In-Zn-O in the amorphous phase (In:Zn at. ratio 5:1), O atom (bonded to 3 In and 1 Zn; 2.68 Å from the defect) at an O vacancy holding two H (charge 0; as two H on metals; the missing O was bonded to 4 In and 1 Zn; nearest metals Zn at 1.7 Å, In at 2.4 Å, In at 2.6 Å, In at 2.7 Å and In at 2.7 Å) | HSE06 on r²SCAN geometries (remark: such values missed their lab check; a learned potential made the glass) | quadrupole coupling C_Q of ¹⁷O 1.98 MHz
amorphous InGaZnO₄ with a low mass density of 4.75 g cm⁻³, O atom (bonded to 1 In and 3 Zn; 3.53 Å from the defect) at an O vacancy holding one H (charge +1; as H on metal; the missing O was bonded to 2 In, 1 Ga and 1 Zn; nearest metals Zn at 2.1 Å, Ga at 2.2 Å, In at 2.6 Å, In at 2.7 Å and Ga at 3.3 Å) | DFT-r2SCAN (remark: such values missed their lab check; a learned potential made the glass) | quadrupole coupling C_Q of ¹⁷O -1.55 MHz | field-gradient asymmetry η 0.27
gaseous ZnC7H15NS2, the monomer of Zn2(S2CNEt2)2(Et)2, from the crystal with space group P21/c, 2 formula units per primitive cell | rev-vdW-DF2 | dipole moment 4.48 D | lowest harmonic wavenumber 15 cm-1
H₂_ads → 2 H_ads on Ir(111) (CH precoverage = 7.8 nm⁻²), simulation cell of 1.03 nm² in the surface plane | rev-vdW-DF2 (remark: this method missed its lab check on clean surfaces' barriers; a stray imaginary mode, so a lower structure may lie near; the saddle is mainly another motion than the bond's breaking) | activation barrier from the adsorbed reactant 0.29 eV | reverse activation barrier from the separately adsorbed products 0.85 eV | energy of the transition state relative to the gas-phase reactant 0.16 eV
RhAl (Pm3̄m), free-standing [110] NW (diameter 0.8 nm), longitudinal transport at 300 K, one 16-atom Al₈Rh₈ unit per period | RPBE on rescaled r²SCAN geometries (remark: not checked against measurements) | ballistic conductance (Fermi level shifted by -0.2 eV) 5.34 G₀ | ballistic conductance (Fermi level shifted by -0.1 eV) 3.45 G₀ | ballistic conductance (Fermi level shifted by +0.1 eV) 4.98 G₀ | ballistic conductance (Fermi level shifted by +0.2 eV) 6.74 G₀
Si2H6 adsorbed on a free monolayer of MoS2, with one top S in 16 missing, coverage 0.72 per nm², intact | ωB97M-V//r²SCAN+rVV10 (remark: not checked against measurements; at best metastable, as a reacted form is lower in r2SCAN+rVV10) | adsorption energy (negative if bound) -0.44 eV
pristine Pt(111), one impact of a neutral 14.3 eV Xe atom, projectile launched 45° from the normal, aimed to miss one top-layer platinum atom by 1.72 Å and another by 1.99 Å, 0 K substrate, depths taken from the highest host atom, negative above it | r²SCAN molecular dynamics (remark: one trajectory, not a mean) | depth of the projectile (at 1.3 fs) -4.30 Å | depth of the projectile (at 16.5 fs) -3.80 Å | depth of the projectile (at 30.6 fs) -3.34 Å | depth of the projectile (at 44.8 fs) -2.88 Å | depth of the projectile (at 59 fs) -2.42 Å | depth of the projectile (at 73.9 fs) -2.00 Å
gaseous RuF2Cl⁺, quintet, cation of: chlorodifluororuthenium | ωB97X-D3(BJ) (remark: a ground state's spin is unsure) | Ru-F distance (center to ligand) 1.803 Å | Ru-Cl distance 2.107 Å | smallest Cl-Ru-F angle 100 degrees | largest Cl-Ru-F angle 101 degrees | F-Ru-F angle 159 degrees
a free-standing (100) film of 6 cation layers cut from polar orthorhombic (Pca21) HfO2, polar axis c, 1×2 cell, bare, doped with 2 Y for Hf and 1 O vacancy per 51 Å² cell, dopants in the second cation layer | one-shot HSE06 on r²SCAN+rVV10 orbitals and geometries (remark: the same calculation in r2SCAN+rVV10 missed its lab check; the doped film is only metastable with the dopants in the middle) | segregation energy from the film's middle (negative if favorable) -0.165 eV per Y
the gas-phase dissociative ionization e⁻ + MoCl(OEt) → Mo(OEt) + Cl⁺ + 2 e⁻ | CCSD(T)//ωB97X-D3(BJ) (remark: not checked against measurements) | thermochemical threshold energy at 0 K 17.24 eV
reaction MoCpN(CO)* → MoCp(CO)* + N* on Mo(110) | RPBE//rev-vdW-DF2 (remark: the top lies below the separated reactants or products) | activation barrier from the adsorbed reactant 0.80 eV
gaseous InMe2(SiMe3), name: dimethyl(trimethylsilyl)indium | PBE0-D3(BJ)//ωB97X-D3(BJ) (remark: not checked against measurements) | vertical ionization energy 7.86 eV | adiabatic ionization energy 7.04 eV | adiabatic electron affinity 0.46 eV | anion vertical detachment energy 1.10 eV
pristine m-HfO₂(1̄11), ordered monolayer of the alcohol C10H5F17O (R-OH → RO* + H*, R = 1H,1H,2H,2H-perfluorodecyl, H* on a surface anion), 2.29 molecules/nm², 1 per cell | rev-vdW-DF2 (remark: not checked against measurements) | reaction energy per molecule (from the uncoated surface and the gas, negative if favourable) -2.26 eV | reaction energy per area (from the uncoated surface and the gas, negative if favourable) -5.2 eV/nm²
gaseous AlHCl⁻, anion of: chlorohydridoaluminium | ωB97M-V//ωB97X-D3(BJ) | ground-state spin multiplicity 1
the gas-phase reaction BMe2(NEtMe) → BMe(NEtMe) + Me | ωB97M(2)//PBE0-D3(BJ) (remark: not checked against measurements) | bond dissociation enthalpy at 298 K 431.0 kJ/mol
TiN(100)-supported Sb_3 cluster (bare support), prior to any reaction with the substrate | DFT-PBEsol (remark: the same calculation in r2SCAN+rVV10 missed its lab check) | energy of the heaped or upright form less the flat-lying form 1.11 eV
threefold-coordinated Si atom with one dangling bond and three Si neighbours, near the interface between SiO₂ and Si(001) (model no. 3), 0.8 Å into the Si from interface 2, total charge 0, reaction: Si• + H2 → Si-H + H | DFT-r2SCAN (remark: one path at one site in one model; the end was held apart, and is no minimum; the same calculation in HSE06 missed its lab check) | reaction energy (final less initial state) 1.09 eV
SiMe3Cl adsorbed on Si0.5Ge0.5(100), with OH on each dimer's Si and H on its Ge, on alternate sides of the row, coverage 0.82 per nm², intact | rev-vdW-DF2//r²SCAN+rVV10 (remark: not checked against measurements; one random arrangement of the alloy) | adsorption energy (negative if bound) -0.52 eV
Ti at the coincidence interface of Mo(110) with β-Si3N4(0001), one solute atom per 1.05 nm², matched at 15:2 surface cells, rotated by 19.5°, Si3N4 strained by 3.6% and 1.5% | RPBE (remark: not checked against measurements; an idealized interface, with no sites tried inside the Si3N4) | segregation energy from a substitutional site in bulk Mo (negative if bound) (most stable site) -0.56 eV
a regular Ga-O bond near the interface of amorphous Al2O3 on amorphous In3GaZn2O8, 0.4 Å into the amorphous Al2O3 from interface 1, total charge 0, reaction: Ga-O + HF → Ga-F + H-O | DFT-r2SCAN (remark: one path at one site in one model; not checked against measurements) | energy of the initial state relative to the neutral site alone and HF in the gas -0.02 eV | energy of the transition state relative to the neutral site alone and HF in the gas 0.21 eV
sapphire (Al₂O₃), Hᵢ-Ge(Al), charge -1, spin 1/2, about C3 symmetry, nucleus: Al with 6 O at 1.90 to 1.93 Å, 2.99 Å from the atom with the most spin | DD-PBE0 on HSE06 geometries | quadrupole coupling eQVzz/h of ²⁷Al 1.52 MHz | net spin on the atom (in its Voronoi cell) -0.002 electrons
beta-MoSi2 (P6222), interstitial W | DD-RSH-CAM (remark: an unsure finite-size correction; a lower state may be missing; spin-orbit coupling matters here, and is left out; less sure for a partly filled d or f shell; a charge may not be stable; this method missed its lab check) | transition level above valence band (+2/0) 0.14 eV | transition level below conduction band (+2/0) 0.22 eV
amorphous indium gallium zinc oxide with an atomic ratio of In:Ga:Zn = 4:2:3, In atom (neighbours O at 2.04, 2.04, 2.06 and 2.07 Å; nearest metal Ga at 3.26 Å; 4.85 Å from the defect) at an O vacancy (charge +1; the missing O was bonded to 1 In, 1 Ga and 1 Zn; nearest metals Ga at 1.9 Å, Zn at 2.4 Å, In at 2.5 Å, Zn at 2.9 Å and In at 3.5 Å) | LAK on r²SCAN geometries (remark: not checked against measurements; a learned potential made the glass; it may ionize in a larger cell; the isotropic part lacks core polarization; this form is never the stable one in HSE06) | isotropic ¹¹⁵In hyperfine coupling 154 MHz | principal ¹¹⁵In hyperfine value (smallest in size) 152 MHz | principal ¹¹⁵In hyperfine value (middle in size) 152 MHz | principal ¹¹⁵In hyperfine value (largest in size) 159 MHz
[Bi(NH₂OH)(H₂O)₇]³⁺ in aqueous solution, dodecahedral, singlet, ligand bound by 1 O on N, protonated at amine N; ligand, in any protonation state: hydroxylamine | ωB97M-V/SMD//B3LYP-D4 with 12 explicit outer waters | total intrinsic atomic orbital charge on the outer waters 0.68 e